Task: estimate the HSE06 result for Mg on Hf's site next to Ta on Hf's site in HfZrO4 [Pc] (polar orthorhombic phase, Hf and Zr in alternate (001) planes, charge 0, spin 1/2, about C1 symmetry, nucleus: O with 1 Hf at 2.06 Å and 2 Zr at 2.06 to 2.17 Å, 2.82 Å from the atom with the most spin).
Answer: smallest-magnitude principal value of the ¹⁷O hyperfine tensor -1.30 MHz, intermediate-magnitude principal value of the ¹⁷O hyperfine tensor -1.42 MHz, ¹⁷O principal hyperfine coupling constant (largest in magnitude) -12.6 MHz and core correction A1c to the ¹⁷O Fermi-contact hyperfine coupling 2.86 MHz

Q: What does HSE06 give for the nitrogen–titanium complex (N(O)–Ti(Hf)) in monoclinic HfO2 (charge +2, spin 1/2, on the O site with 3 Hf at a mean 2.08 Å, about C1 symmetry, nucleus: O with 1 N at 1.37 Å, 2 Hf at 2.23 to 2.26 Å and 1 Ti at 2.26 Å, 1.37 Å from the atom with the most spin)?
A: The smallest-magnitude principal value of the ¹⁷O hyperfine tensor is 5.49 MHz, the intermediate-magnitude principal value of the ¹⁷O hyperfine tensor is 11.4 MHz, the ¹⁷O principal hyperfine coupling constant (largest in magnitude) is -52.0 MHz and the core correction A1c to the ¹⁷O Fermi-contact hyperfine coupling is 15.4 MHz.

Task: estimate the HSE06 result for a substitutional rhodium impurity at the aluminum site in corundum (Al2O3) (charge -2, spin 1, about C3 symmetry, nucleus: O with 4 Al at 1.84 to 2.00 Å, 4.83 Å from the atom with the most spin, mean of 3 alike).
Answer: smallest-magnitude principal value of the ¹⁷O hyperfine tensor -1.04 MHz, intermediate-magnitude principal value of the ¹⁷O hyperfine tensor -1.06 MHz, ¹⁷O principal hyperfine coupling constant (largest in magnitude) -1.93 MHz and core correction A1c to the ¹⁷O Fermi-contact hyperfine coupling 0.14 MHz

Q: What does HSE06 give for N on O's site next to Zn on Sn's site in rutile SnO2 [P42/mnm] (charge 0, spin 1/2, about C1 symmetry, nucleus: O with 1 N at 1.34 Å, 1 Zn at 2.15 Å and 1 Sn at 2.27 Å, part of the defect, 1.34 Å from the atom with the most spin)?
A: The smallest-magnitude principal value of the ¹⁷O hyperfine tensor is 12.2 MHz, the intermediate-magnitude principal value of the ¹⁷O hyperfine tensor is 15.6 MHz, the ¹⁷O principal hyperfine coupling constant (largest in magnitude) is -118 MHz and the core correction A1c to the ¹⁷O Fermi-contact hyperfine coupling is 35.2 MHz.

Task: estimate the HSE06 result for a substitutional vanadium impurity at the titanium site in anatase (TiO2) (charge 0, spin 1/2, about Cs symmetry, nucleus: O with 2 Ti at 1.91 to 1.97 Å and 1 V at 1.95 Å, 1.95 Å from the atom with the most spin, mean of 2 alike).
Answer: smallest-magnitude principal value of the ¹⁷O hyperfine tensor 5.03 MHz, intermediate-magnitude principal value of the ¹⁷O hyperfine tensor -5.14 MHz, ¹⁷O principal hyperfine coupling constant (largest in magnitude) 6.61 MHz and core correction A1c to the ¹⁷O Fermi-contact hyperfine coupling 0.88 MHz

Task: estimate the HSE06 result for Ga on Zr's site next to Si on Zr's site in monoclinic ZrO2 [P21/c] (charge 0, spin 1/2, about C1 symmetry, nucleus: O with 1 Si at 1.66 Å and 2 Zr at 2.22 to 2.80 Å, 2.13 Å from the atom with the most spin) (remark: a lower, rearranged state exists).
Answer: smallest-magnitude principal value of the ¹⁷O hyperfine tensor -9.44 MHz, intermediate-magnitude principal value of the ¹⁷O hyperfine tensor -10.9 MHz, ¹⁷O principal hyperfine coupling constant (largest in magnitude) -199 MHz and core correction A1c to the ¹⁷O Fermi-contact hyperfine coupling 53.4 MHz

Q: What does HSE06 give for S on O's site next to interstitial O in alpha-quartz SiO2 [P3221] (charge +1, spin 1/2, about C1 symmetry, nucleus: O with 2 Si at 1.61 to 1.62 Å, 2.98 Å from the atom with the most spin)?
A: The smallest-magnitude principal value of the ¹⁷O hyperfine tensor is -2.86 MHz, the intermediate-magnitude principal value of the ¹⁷O hyperfine tensor is -2.88 MHz, the ¹⁷O principal hyperfine coupling constant (largest in magnitude) is -11.7 MHz and the core correction A1c to the ¹⁷O Fermi-contact hyperfine coupling is 2.17 MHz.

Q: What does HSE06 give for Cr on Ge's site in rutile GeO2 [P42/mnm] (charge +1, spin 1/2, about D2h symmetry, nucleus: O with 1 Cr at 1.84 Å and 2 Ge at 1.90 to 1.96 Å, 1.84 Å from the atom with the most spin, mean of 4 alike)?
A: The smallest-magnitude principal value of the ¹⁷O hyperfine tensor is 2.99 MHz, the intermediate-magnitude principal value of the ¹⁷O hyperfine tensor is -6.18 MHz, the ¹⁷O principal hyperfine coupling constant (largest in magnitude) is 31.5 MHz and the core correction A1c to the ¹⁷O Fermi-contact hyperfine coupling is -10.2 MHz.